Calculated properties

Task: estimate the HSE06 result for a Si vacancy near the interface of SiO2 on 4H-SiC(11-20) (in 4H-SiC, d = 6.8 Å from interface 2, site CN = 4 (C)) (remark: one site in one model; this method missed its lab check).
Answer: isotropic C-13 hyperfine parameter of the atom with the largest spin population, charge -2 62.7 MHz